monoclinic ZrO2, complex formed by a magnesium dopant on a zirconium site and a chlorine dopant on an oxygen site, lowest-energy configuration for each charge state by hybrid DFT (HSE06) (remark: the supercell may bias an open shell's anisotropy; unreliable, as a carrier is only weakly bound; it may have changed its form; not checked against measurements) -> Fermi level above EV at which the stable charge state changes between -1 and -2, with -2% biaxial strain in the (001) plane 5.423 eV
alpha-GaN, complex formed by the gallium vacancy and an iron dopant on a gallium site, lowest-energy configuration for each charge state by hybrid DFT (HSE06) (remark: the spin is unsure; it may have changed its form; not checked against measurements) -> Fermi level above EV at which the stable charge state changes between 0 and -1, with -2% biaxial strain in the (001) plane 1.337 eV